a collision-limit estimate on ωB97M(2)//PBE0-D3(BJ) predicts that the gas-phase reaction Al(SiH3)Cl2 → Al(SiH3)Cl + Cl (remark: not checked against measurements) has an upper bound on log10(k∞/s⁻¹) at 200 °C of -36.6, an upper bound on log10(k∞/s⁻¹) at 300 °C of -27.2 and an upper bound on log10(k∞/s⁻¹) at 400 °C of -20.6.
a collision-limit estimate on CCSD(T)//PBE0-D3(BJ) gives the gas-phase reaction AlCl3(py) → AlCl3 + pyridine (py: pyridine) (remark: not checked against measurements) an upper bound on log10(k∞/s⁻¹) at 200 °C of -0.4 and an upper bound on log10(k∞/s⁻¹) at 300 °C of 2.9.
a collision-limit estimate on r2SCAN-D4//PBE0-D3(BJ) gives the gas-phase reaction [Ag(iPr-amd)]2 → 2 Ag(iPr-amd) (iPr-amd: N,N'-diisopropylacetamidinato) (remark: not checked against measurements) an upper bound on log10(k∞/s⁻¹) at 200 °C of -15.5, an upper bound on log10(k∞/s⁻¹) at 300 °C of -9.1 and an upper bound on log10(k∞/s⁻¹) at 400 °C of -4.6.
a collision-limit estimate on PBE0-D3(BJ) gives the gas-phase reaction Hf(NH2)(OMe)3 → Hf(OMe)3 + NH2 (remark: not checked against measurements) an upper bound on log10(k∞/s⁻¹) at 200 °C of -27.4, an upper bound on log10(k∞/s⁻¹) at 300 °C of -19.4 and an upper bound on log10(k∞/s⁻¹) at 400 °C of -13.8.
a collision-limit estimate on PBE0-D3(BJ) gives the gas-phase reaction La(C5Me5)3 → La(C5Me5)2 + C5Me5 (remark: not checked against measurements; the functionals disagree widely) an upper bound on log10(k∞/s⁻¹) at 200 °C of -6.6, an upper bound on log10(k∞/s⁻¹) at 300 °C of -1.5 and an upper bound on log10(k∞/s⁻¹) at 400 °C of 2.1.
a collision-limit estimate on CCSD(T)//PBE0-D3(BJ) predicts that the gas-phase reaction InMeCl2 → InMeCl + Cl (remark: not checked against measurements) has an upper bound on log10(k∞/s⁻¹) at 200 °C of -25.0, an upper bound on log10(k∞/s⁻¹) at 300 °C of -17.7 and an upper bound on log10(k∞/s⁻¹) at 400 °C of -12.5.
a collision-limit estimate on r2SCAN-D4//PBE0-D3(BJ) predicts that the gas-phase reaction Ru(PF3)4 → Ru(PF3)3 + PF3 (remark: not checked against measurements; a ground state's spin is unsure) has an upper bound on log10(k∞/s⁻¹) at 200 °C of -1.3 and an upper bound on log10(k∞/s⁻¹) at 300 °C of 2.3.
a collision-limit estimate on ωB97M-V//PBE0-D3(BJ) gives the gas-phase reaction WCl5(NCMe) → WCl5 + MeCN (NCMe: acetonitrile) (remark: not checked against measurements; spin-orbit coupling is treated only roughly) an upper bound on log10(k∞/s⁻¹) at 200 °C of 9.4, an upper bound on log10(k∞/s⁻¹) at 300 °C of 10.8 and an upper bound on log10(k∞/s⁻¹) at 400 °C of 11.7.
a collision-limit estimate on PBE0-D3(BJ) gives the gas-phase reaction YMeCl2 → YCl2 + Me (remark: not checked against measurements) an upper bound on log10(k∞/s⁻¹) at 200 °C of -13.6, an upper bound on log10(k∞/s⁻¹) at 300 °C of -8.3 and an upper bound on log10(k∞/s⁻¹) at 400 °C of -4.5.
a collision-limit estimate on CCSD(T)//PBE0-D3(BJ) predicts that the gas-phase reaction [Y(NHMe)3]2 → 2 Y(NHMe)3 (remark: not checked against measurements) has an upper bound on log10(k∞/s⁻¹) at 400 °C of -0.6.
a collision-limit estimate on ωB97M-V//PBE0-D3(BJ) gives the gas-phase reaction [ZnHMe]2 → 2 ZnHMe (remark: not checked against measurements; at the collision or kT/h limit) an upper bound on log10(k∞/s⁻¹) at 400 °C of 13.1.
a collision-limit estimate on r2SCAN-D4//PBE0-D3(BJ) gives the gas-phase reaction Ir(iPr-amd)(chd) → Ir(chd) + iPr-amd (chd: 1,3-cyclohexadiene, iPr-amd: N,N'-diisopropylacetamidinato) (remark: not checked against measurements) an upper bound on log10(k∞/s⁻¹) at 200 °C of -30.2.
a collision-limit estimate on PBE0-D3(BJ) predicts that the gas-phase reaction [Ca(NH2)2]2 → 2 Ca(NH2)2 (remark: not checked against measurements) has an upper bound on log10(k∞/s⁻¹) at 200 °C of -13.1, an upper bound on log10(k∞/s⁻¹) at 300 °C of -7.5 and an upper bound on log10(k∞/s⁻¹) at 400 °C of -3.6.
a collision-limit estimate on CCSD(T)//PBE0-D3(BJ) predicts that the gas-phase reaction SiMe3(Me-amd) → SiMe3 + Me-amd (Me-amd: N,N'-dimethylacetamidinato) (remark: not checked against measurements; the program warned about an electronic state) has an upper bound on log10(k∞/s⁻¹) at 200 °C of -24.2, an upper bound on log10(k∞/s⁻¹) at 300 °C of -16.5 and an upper bound on log10(k∞/s⁻¹) at 400 °C of -11.0.
a collision-limit estimate on PBE0-D3(BJ) predicts that the gas-phase reaction Ru(CO)4(thf) → Ru(CO)4 + THF (thf: tetrahydrofuran) (remark: not checked against measurements) has an upper bound on log10(k∞/s⁻¹) at 200 °C of 12.4.
a collision-limit estimate on PBE0-D3(BJ) gives the gas-phase reaction HfCl(OMe)3 → Hf(OMe)3 + Cl (remark: not checked against measurements) an upper bound on log10(k∞/s⁻¹) at 200 °C of -38.7, an upper bound on log10(k∞/s⁻¹) at 300 °C of -28.8 and an upper bound on log10(k∞/s⁻¹) at 400 °C of -21.9.
a collision-limit estimate on ωB97M(2)//PBE0-D3(BJ) gives the gas-phase reaction TaF5(NMe3) → TaF5 + NMe3 (remark: not checked against measurements) an upper bound on log10(k∞/s⁻¹) at 200 °C of 2.1.
a collision-limit estimate on ωB97M(2)//PBE0-D3(BJ) gives the gas-phase reaction [LiMe]2 → 2 LiMe (remark: not checked against measurements) an upper bound on log10(k∞/s⁻¹) at 200 °C of -4.2, an upper bound on log10(k∞/s⁻¹) at 300 °C of -0.7 and an upper bound on log10(k∞/s⁻¹) at 400 °C of 1.7.
a collision-limit estimate on ωB97M(2)//PBE0-D3(BJ) gives the gas-phase reaction Nb(SiH3)F4 → NbF4 + SiH3 (remark: not checked against measurements) an upper bound on log10(k∞/s⁻¹) at 200 °C of -1.5, an upper bound on log10(k∞/s⁻¹) at 300 °C of 1.9 and an upper bound on log10(k∞/s⁻¹) at 400 °C of 4.3.
a collision-limit estimate on ωB97M-V//PBE0-D3(BJ) predicts that the gas-phase reaction ZrCpF3 → ZrCpF2 + F (remark: not checked against measurements) has an upper bound on log10(k∞/s⁻¹) at 200 °C of -51.9, an upper bound on log10(k∞/s⁻¹) at 300 °C of -39.9 and an upper bound on log10(k∞/s⁻¹) at 400 °C of -31.5.
a collision-limit estimate on ωB97M(2)//PBE0-D3(BJ) predicts that the gas-phase reaction V(iPr)4 → V(iPr)3 + iPr (remark: not checked against measurements) has an upper bound on log10(k∞/s⁻¹) at 200 °C of -2.3 and an upper bound on log10(k∞/s⁻¹) at 300 °C of 1.6.
a collision-limit estimate on PBE0-D3(BJ) predicts that the gas-phase reaction Mn(OAc)2 → Mn(OAc) + OAc (remark: not checked against measurements) has an upper bound on log10(k∞/s⁻¹) at 200 °C of -30.5, an upper bound on log10(k∞/s⁻¹) at 300 °C of -21.9 and an upper bound on log10(k∞/s⁻¹) at 400 °C of -15.8.
a collision-limit estimate on ωB97M(2)//PBE0-D3(BJ) gives the gas-phase reaction Ti(OMe)3(OSiMe3) → Ti(OMe)3 + OSiMe3 (remark: not checked against measurements) an upper bound on log10(k∞/s⁻¹) at 200 °C of -32.3, an upper bound on log10(k∞/s⁻¹) at 300 °C of -23.2 and an upper bound on log10(k∞/s⁻¹) at 400 °C of -16.7.
a collision-limit estimate on CCSD(T)//PBE0-D3(BJ) gives the gas-phase reaction CuBr → Cu + Br (remark: not checked against measurements; the program warned about an electronic state) an upper bound on log10(k∞/s⁻¹) at 200 °C of -20.8, an upper bound on log10(k∞/s⁻¹) at 300 °C of -14.6 and an upper bound on log10(k∞/s⁻¹) at 400 °C of -10.3.